DFT results

SCAN gives a neutral sulfur vacancy (site 2 of 3) in ordered HfS1.5Se0.5 (space group P3m1, No. 156) (24-atom cell, from the pure elements) (remark: doubtful: it includes the strain energy of another functional's geometry) a formation enthalpy of 4.36 eV. WC predicts that neutral tin on the selenium site in Sn2GeSeTe2 (space group P3m1, No. 156) (24-atom cell, from the pure elements) (remark: doubtful: it includes the strain energy of another functional's geometry) has a formation enthalpy of 1.49 eV. PBE+D3(BJ) predicts that SnZnTe2 (space group R3m, No. 160) has a cell volume per atom of 32.0 Å^3/atom. PBEsol predicts that a (11-20) slab of cesium hexafluoroarsenate (CsAsF6) (space group R-3, No. 148) (3.7 Å film) has an IP of 8.88 eV.